Sc3Si4Bi3 (No. 59)
functional: r2SCAN+rVV10
density: 6.80 g/cm³
energy above competing phases: 140 meV/atom
cohesive energy: 4.35 eV/atom
states at Fermi level: 0.52 per eV per atom

Ni2TeO6 (No. 149)
functional: r2SCAN
density: 5.23 g/cm³
energy above competing phases: 91 meV/atom
cohesive energy: 4.14 eV/atom

CuIn2 (No. 62), nonmagnetic calculation
functional: r2SCAN
density: 8.09 g/cm³
cohesive energy: 2.85 eV/atom
states at Fermi level: 0.355 per eV per atom

Ag2TaSbO6 (C2/m)
functional: r2SCAN
density: 7.18 g/cm³
energy above competing phases: 26 meV/atom
cohesive energy: 4.99 eV/atom